Simulation summary

Compound  Symmetry  Case  Functional  Remark  Result
KIrS2  R-3m  -  PET-OMat-S (machine-learned potential)  -  elastic constant C11 101.7 GPa; elastic constant C12 33.33 GPa; elastic constant C13 26.07 GPa; elastic constant C33 116.1 GPa; elastic constant C44 -19.55 GPa
VPd2Ag  No. 123  -  DFT (r2SCAN)  -  resistivity times mean free path, ρλ (in the basal plane) 7.020 10⁻¹⁶ Ω m²; resistivity times mean free path, ρλ (along c) 11.91 10⁻¹⁶ Ω m²
SrPbSn2O6  R3  -  DD-r²SCANH+SOC  -  calculated band gap 4.37 eV
InAl2Sb3  No. 119  -  PET-OMAD-S (machine-learned potential)  without LO-TO splitting  highest zone-center phonon frequency 323 cm⁻¹
CsK3BeBi2  No. 160  -  hybrid DFT (HSE06)  -  calculated band gap 1.09 eV
TiZrGe  Pmm2  -  DFT (PBEsol)  -  lowest optical phonon at the zone centre (negative if imaginary) 107.9 cm⁻¹; electron-phonon coupling constant λ 0.486; electrons' mean free path at 300 K 3.901 nm
Mo2CuC  P63/mmc  -  DFT (r2SCAN)  -  density of states within about 0.2 eV of the Fermi level 0.493 states/eV per atom
TaRh3  P63/mmc  on the lattice of WRh3  DFT (r2SCAN)  -  mean distance to the nearest neighbour 2.678 Å; mean distance from the Ta site to its 12 nearest neighbours 2.714 Å
ScAl4Sb5  I-4  -  SevenNet-l3i5 (machine-learned potential)  -  formation energy -0.20 eV per atom
Ta3Nb4  No. 139  -  HSEsol  -  density of states within about 0.2 eV of the Fermi level 1.101 states/eV per atom
NiIr3Co4  No. 21  -  HISS  -  volume 12.9 Å³ per atom
Al4N3Sb  No. 25  -  DFT (PBEsol)  -  lowest optical phonon at the zone centre (negative if imaginary) 104.6 cm⁻¹
ZrAuCd4  No. 191  on the lattice of ZrAuZn4  DFT (r2SCAN)  -  lowest optical phonon at the zone centre (negative if imaginary) -70.45 cm⁻¹
Cd4SSeTe2  No. 111  -  Stillinger-Weber (force field)  without LO-TO splitting  highest zone-center phonon frequency 340 cm⁻¹
Sc4AsSe3  Cmmm  -  vdW-DF2  -  lowest optical phonon at the zone centre (negative if imaginary) 81.37 cm⁻¹
SrPbSe2  No. 123  -  DFT (LDA)  -  formation energy -1.33 eV per atom